Simulation summary

Formula & Space group & System & experiment & Functional & Remark & Result \\
\hline
ordered TaAs$_{0.5}$P$_{0.5}$ & Imm2, No. 44 & (010) slab, thickness t = 8.5 Å & - & GGA-PBE & - & work function 4.44 eV \\
Ti6InAlC2 & P4/mmm & neutral Ti vacancy (site 3 of 3), 30-atom cell, from the pure elements & - & DFT-LDA & doubtful: it includes the strain energy of another functional's geometry & defect formation energy 3.51 eV \\
La$_{2}$O$_{3}$ (lanthanum oxide) & P6/mmm, No. 191 & neutral La vacancy defect, +2% biaxial (0001) strain, 30-atom supercell, La-rich conditions & - & AM05 & doubtful: it includes the strain energy of another functional's geometry & defect formation energy 10.33 eV \\
WSiC$_{2}$ & P6$_{3}$mc, No. 186 & (11$\bar{2}$0) slab, thickness t = 7.7 Å & - & GGA-PBEsol & - & surface energy 2.19 J/m² \\
GeSi$_{11}$ & Pmm2, No. 25 & neutral O interstitial, Si-rich limit, 24-atom supercell & - & GGA-PBE & - & defect formation energy -2.65 eV \\
BiSbSe$_{2}$Te & R3m, No. 160 & nanosheet, 1-layer slab & - & r2SCAN+rVV10 & - & cleavage energy 0.31 J/m² \\
HfZrN2 & P-6m2 & - & - & PET-OMAD-S (machine-learned potential) & without LO-TO splitting & top optical phonon 636 cm⁻¹ \\
ordered Mg$_{0.5}$Zn$_{0.5}$O & R3m, No. 160 & (11$\bar{2}$0) slab, thickness t = 9.7 Å & - & rigid-ion Morse (force field) & - & surface energy 1.28 J/m² \\
rutile-type ZrO2 & P42/mnm & (001) surface, 4.9 Å film & - & LAK & - & ionization potential 4.98 eV \\
CsCl-type YRh & - & (110) slab, thickness t = 7.2 Å & - & GGA-PBE & - & density of states within about 0.2 eV of the Fermi level 0.644 states/eV per atom \\
Ta$_{2}$GaC MAX phase & - & - & - & GGA-PBEsol & - & calculated band gap 0.00 eV \\
ordered AlAs$_{0.5}$Sb$_{0.5}$ & R3m, No. 160 & neutral Al antisite on the Sb site, 28-atom host supercell & - & PW91 & - & calculated widest gap near the Fermi level 0.200 eV; calculated gap between filled and empty levels 0.000 eV \\
W3Ge2Si4 & Fmm2 & neutral Si vacancy (next to 4 Ge, 1 Si and 5 W), 27-atom cell & - & rSCAN & - & density of states within about 0.4 eV of the Fermi level 0.330 states/eV per atom \\
Co$_{2}$FeAl intermetallic & P4/mmm, No. 123 & (110) slab, thickness t = 8.1 Å & - & GGA-PBEsol & - & calculated band gap 0.00 eV \\
Ta3Mo3N4 & P4mm & (110) surface, 6.5 Å film & - & GGA-PBE & - & work function 3.62 eV \\
defect chalcopyrite HgGa$_{2}$Se$_{4}$ & - & substitutional Sn on the Ga site (site 2 of 2), 1/10 substitution & undoped HgGa2Se4 (I-4): band gap = 1.95 eV (single crystal, photoelectric measurements) & GGA-PBE & - & calculated widest gap near the Fermi level 0.829 eV; calculated gap between filled and empty levels 0.000 eV \\
MgZn$_{2}$O$_{3}$ (magnesium zinc oxide) & P2$_{1}$, No. 4 & neutral Zn vacancy defect (site 2 of 2), 24-atom host supercell & - & PBEsol+D3 & - & net spin moment of the cell 2 μB; largest spin moment on one atom 0.259 μB \\
SiGe & Pnma & - & - & rev-vdW-DF2 & doubtful: it includes the strain energy of another functional's geometry & energy of formation 0.03 eV per atom \\
ordered GaP$_{0.25}$As$_{0.75}$ & P3m1, No. 156 & substitutional Sn on the Ga site (site 3 of 4), 1/16 substitution & - & GGA-PBE & doubtful & substitution energy 1.25 eV \\
C15 NbCo$_{2}$ & - & neutral Co vacancy defect, Nb-rich limit, 24-atom supercell & - & SevenNet-0 (machine-learned potential) & - & defect formation energy 1.01 eV \\
alpha-MnSO$_{4}$ & - & substitutional N on the O site (3-fold site), doped with 12.5% nitrogen & - & GGA-PBEsol & - & lattice constant a 5.275 Å; lattice constant b 7.922 Å; lattice constant c 6.556 Å; mean distance from the doped site to its nearest neighbour 1.546 Å; change in volume per atom -5.222 % \\
KMgBi intermetallic & P4/nmm, No. 129 & (100) slab, thickness t = 4.9 Å & - & GGA-PBEsol & - & electron affinity 2.36 eV \\
InGa3Al2As2Sb4 & Cm & - & - & MACE-MPA-0 (machine-learned potential) & - & energy of formation -0.21 eV per atom \\
Fe4Co & I4/m & neutral O interstitial, 25-atom cell & - & GGA-PBE & - & density of states within about 0.4 eV of the Fermi level 0.776 states/eV per atom; spin polarisation near the Fermi level -9.68 %; net spin moment of the cell 58.57 μB; largest spin moment on one atom 2.660 μB \\